DFT results

Task: estimate the rev-vdW-DF2//r2SCAN+rVV10 result for a neutral In atom on Ge's site in unpassivated Ge(111)-2×2 surface with germanium adatoms (in-plane supercell area 1.66 nm²) (remark: r2SCAN+rVV10 missed its lab check; may include the trapping of the dopant's carrier).
Answer: segregation energy from the sixth atomic layer to an adatom's place (negative if favourable) -0.91 eV, segregation energy from the sixth atomic layer to the top atomic layer (a site that bears an adatom) (negative if favourable) -0.42 eV, segregation energy from the sixth atomic layer to the top atomic layer (a threefold site) (negative if favourable) 0.30 eV, segregation energy from the sixth atomic layer to the second atomic layer (negative if favourable) 0.07 eV and segregation energy from the sixth atomic layer to the third atomic layer (negative if favourable) -0.13 eV